First-principles data

1. Bi$_8$S$_9$O$_3$ (P1): MACE-MPA-0 (machine-learned potential) bulk modulus 18 GPa
2. NiCuAl$_2$ (Fm-3m): DFT (PBEsol) bulk modulus 155 GPa
3. In$_3$Ga$_5$Se$_4$S$_4$ (Pm): rVV10 bulk modulus 30 GPa
4. Ba$_6$Mg$_6$AsP$_5$H$_6$ (P31m): PET-MAD-S 1.6 (machine-learned potential) bulk modulus 40 GPa
5. Zr$_5$Ru (C2/m): PET-OMat-S (machine-learned potential) bulk modulus 100 GPa
6. V6Cu3Ag (Amm2): PET-OMat-S (machine-learned potential) bulk modulus 157 GPa
7. AgNb$_3$O$_8$ (Cm): DFT (PBEsol) bulk modulus 118 GPa
8. Hf2RuAl3 (P63/mmc): SevenNet-0 (machine-learned potential) bulk modulus 156 GPa
9. SrLaO4 (C2/m): SevenNet-l3i5 (machine-learned potential) bulk modulus 57 GPa
10. Zn$_3$Sb$_2$O$_6$ (P2$_1$/c): r2SCAN meta-GGA bulk modulus 24 GPa
11. Ba$_4$GeTeBr$_2$ (P2/m): SG4 bulk modulus 21 GPa
12. TiNi$_5$Cu$_2$ (I4/mmm): EAM (force field) bulk modulus 147 GPa
13. Nb8V (I4/mmm): SevenNet-0 (machine-learned potential) bulk modulus 175 GPa
14. TaV2N3 (R32): r2SCAN meta-GGA bulk modulus 351 GPa
15. Cd$_3$Zn$_3$S$_2$TeSe$_3$ (Pm): PET-OMAD-S (machine-learned potential) bulk modulus 56 GPa
16. VNi$_2$Zn (Cmmm): HSE06 hybrid DFT bulk modulus 188 GPa
17. Sn$_3$GeSi$_9$C (Cm): PET-OMat-S (machine-learned potential) bulk modulus 71 GPa
18. Co4Cu3PtNi6 (P1): MACE-MPA-0 (machine-learned potential) bulk modulus 186 GPa
19. Mg$_2$Au$_3$Bi (P4/mmm): PET-OMat-S (machine-learned potential) bulk modulus 79 GPa
20. In$_6$HgTe$_4$ (P-1): MACE-MPA-0 (machine-learned potential) bulk modulus 24 GPa
21. ScTi$_4$Ir$_5$ (P4/mmm): PET-OMAD-S (machine-learned potential) bulk modulus 207 GPa
22. Pd$_2$AgAuZn (Cmcm): PET-OMAD-S (machine-learned potential) bulk modulus 154 GPa
23. Zr$_3$Zn$_4$In$_2$ (C2/m): DFT (PBEsol) bulk modulus 111 GPa
24. SrPd$_2$In (P6$_3$/mmc): DFT (PBEsol) bulk modulus 49 GPa